We ran DFT (LDA) on a (100)-oriented film of scandium nickel carbide (ScNiC2) (thickness ≈ 8 Å) and found that its theoretical VBM–CBM gap is 0.00 eV.
When BaCaAsP (P3m1, trigonal) is calculated with MACE-MPA-0 (machine-learned potential), the volume is 30.0 Å³ per atom.
We ran DFT-PBEsol on Ba2Cu2SSe2 (C2/m, monoclinic) and found that its theoretical largest spacing between adjacent energy levels near the Fermi level is 0.907 eV and its theoretical HOMO-LUMO energy gap ΔEHL is 0.907 eV.
We ran DFT-HSE06 on calcium rhodium nitride (CaRhN) (P4_2/mmc, tetragonal) and found that its density of states N(E) averaged over approximately EF ± 0.4 eV is 0.279 states/eV per atom.
We ran MS1 on a neutral O vacancy in cubic CdO2 (Pa-3) (24-atom cell, Cd-rich) (remark: doubtful: it includes the strain energy of another functional's geometry) and found that its energy of formation is -0.31 eV.
When the (100) face of CaAu2In2 intermetallic (I4/mmm, tetragonal) (4.3 Å thick layer) is calculated with rMS-RPBEl, the density of states N(E) averaged over approximately EF ± 0.2 eV is 0.614 states/eV per atom.
We ran DFT-PBEsol on Sc6TeS4 (C2/m) and found that its K0 is 90 GPa.
We ran optB88-vdW on the (001) face of WMo6 intermetallic (I4/mmm, tetragonal) (11.0 Å thick layer) and found that its density of states N(E) averaged over approximately EF ± 0.2 eV is 0.923 states/eV per atom.
We ran DFT (LDA) on the (11-20) face of titanium indium nitride (Ti2InN) (R3m, rhombohedral) (7.6 Å thick layer) and found that its density of states N(E) averaged over approximately EF ± 0.2 eV is 0.785 states/eV per atom.
When Al_In in HfFeRhIn intermetallic (F-43m, cubic) (1 of 8 replaced) is calculated with DFT-PBEsol, the energy of substitution is -1.06 eV.
When Ca2Zn3Ge (Pmc21) is calculated with DFT-PBEsol, the θD from the mean sound velocity is 335.3 K.
We ran optB88-vdW on Ca4LaY3Ir4Zn4 (C2, monoclinic) and found that its density of states N(E) averaged over approximately EF ± 0.4 eV is 0.634 states/eV per atom.
We ran DFT-HSE06 on strontium magnesium zinc antimonide (Sr4MgZnSb4) (Cm, monoclinic) and found that its volume is 33.3 Å³ per atom.
We ran DFT-HSE06 on the (100) surface of TiWCu (P4/nmm) (7.8 Å film) and found that its density of states N(E) averaged over approximately EF ± 0.2 eV is 0.622 states/eV per atom.
When HfAgZn intermetallic (I4mm, tetragonal) is calculated with PET-OMAD-S (machine-learned potential), the elastic stiffness constant C44 is 68.68 GPa and the Poisson's ratio (Voigt–Reuss–Hill average) is 0.352.
We ran MGGAC on a sheet of WSTe (R3m) (2 layers) and found that its reciprocal of the direction-averaged inverse hole effective mass is 0.624 m₀.
When Si_C (site 1 of 4) in tantalum titanium carbide (Ta5Ti2C7) (R-3m, rhombohedral) (doped with 14.3% silicon) is calculated with DFT (LDA), the density of states N(E) averaged over approximately EF ± 0.4 eV is 0.374 states/eV per atom.
When neutral Mg_Se (site 2 of 2) in MgMnSe2O8 (I-4m2, tetragonal) (36-site supercell) is calculated with DFT-r2SCAN, the M_tot per cell is 11 μ_B.
We ran DFT-r2SCAN on a neutral Se vacancy (next to 1 Ga and 3 V) in V3FeGaSe8 (R3m) (26-atom cell) (remark: doubtful) and found that its density of states N(E) averaged over approximately EF ± 0.4 eV is 0.399 states/eV per atom, its spin polarization ratio near the Fermi energy is 32.67 %, its M_tot per cell is 9.425 μ_B and its max. atomic spin moment ms is 3.141 μ_B.
We ran DFT-PBEsol on a (11-20)-oriented film of MnFe2Co intermetallic (around 7 angstroms thick, outermost manganese swapped out for rhenium) (remark: doubtful) and found that its workfunction is 4.34 eV.
When indium selenide (In8Se) (I4/mmm, tetragonal) is calculated with vdW-DF3-opt2, the density of states N(E) averaged over approximately EF ± 0.2 eV is 0.463 states/eV per atom.
When neutral V_Sb (site 6 of 6) in indium gallium antimonide (InGa7Sb8) (Pmm2, orthorhombic) (32-site supercell) is calculated with DFT-r2SCAN, the average nearest-neighbor outward relaxation at the defect site is -0.192 Å and the maximum host-atom displacement is 0.505 Å.
When neutral V_In in Mg7Au2In intermetallic (I4/mmm, tetragonal) (50-site supercell) is calculated with DFT-r2SCAN, the average nearest-neighbor outward relaxation at the defect site is -0.009 Å and the maximum host-atom displacement is 0.063 Å.
When K2PbSSe (P2_1/m, monoclinic) is calculated with HISS, the theoretical direct gap Eg,dir is 2.130 eV.